Calculated properties

At the DFT-PBE level, the (110) facet of cubic VFeCoSi (F-43m) (8.0 Å film) (remark: doubtful) shows a work function Φ of 4.66 eV.
At the DFT-PBE level, a neutral Cd vacancy (site 1 of 4) in Cd4ZnSe4Te (Cm) (30-atom cell) shows an average displacement of first-nearest-neighbor atoms away from the defect site of -0.344 Å and a maximum displacement of a host atom from its unrelaxed position of 0.415 Å.
According to PET-OMat-S (machine-learned potential), orthorhombic Hg8SeSTe6 (Amm2) has a volume of 34.8 Å³ per atom.
At the DFT-PBEsol level, the (001) facet of cubic cobalt antimony sulfide (P2_13) (5.8 Å film) shows an electron affinity χ of 4.44 eV.
At the DFT-PBEsol level, rhombohedral In3Ga2P2As3 (R3m) shows a C44 of 29.76 GPa, a polycrystalline Poisson's ratio ν (Hill average) of 0.279, a Vickers hardness (empirical model) of 4.983 GPa, a v_L (polycrystal) of 4.572 km/s, a v_t (polycrystal) of 2.532 km/s and an elastic Debye temperature θ_D of 287.8 K.
According to DFT-PBE, the (100) facet of orthorhombic GaAl4P3As2 (Imm2) (5.9 Å film) has an electron affinity χ of 5.03 eV.
According to DFT-PBEsol, a neutral B monovacancy in monoclinic AlBN2 (Pm) (32-atom cell) has a theoretical largest gap near E_F of 1.626 eV and a theoretical ε(lowest unoccupied) − ε(highest occupied) of 0.000 eV.
At the DFT-PBE level, the (10-10) facet of trigonal CV2 (P-3m1) (5.0 Å film) (remark: doubtful: it includes the strain energy of another functional's geometry) shows an E_surf of 3.42 J m⁻².
According to DFT-PBE, the (11-20) facet of rhombohedral strontium subnitride (R-3m) (9.5 Å film) has an electronic density of states near the Fermi level (within about 0.2 eV) of 0.392 states/eV per atom.
At the MACE-MPA-0 (machine-learned potential) level, N incorporated on the C sublattice in trigonal TiMoC (P3m1) (1 in 9) shows a ΔE_sub of -1.04 eV.
According to DFT-PBE, tetragonal HfTiGe2O8 (I-4m2) has a volume of 11.3 Å³ per atom.
According to DFT-PBE, the (110) facet of cubic LaAu2Sn (Fm-3m) (5.1 Å film) has a work function Φ of 3.63 eV.